Computed values

crystal  space group  system  functional  remark  result
alpha-Mg2C3  -  manganese substitutional on magnesium, substituted fraction x = 1/16  DD-r²SCANH  -  calculated maximum gap around the Fermi energy 2.715 eV; calculated ε(lowest unoccupied) − ε(highest occupied) 2.715 eV; total spin magnetic moment of the cell 5 Bohr magnetons; largest single-site spin moment (m_max) 4.404 Bohr magnetons
Sr2CuP2O8  C2/m  neutral phosphorus vacancy defect, periodic cell with 26 atoms  PBEsol  not the ground state; doubtful  calculated maximum gap around the Fermi energy 2.104 eV; calculated ε(lowest unoccupied) − ε(highest occupied) 0.519 eV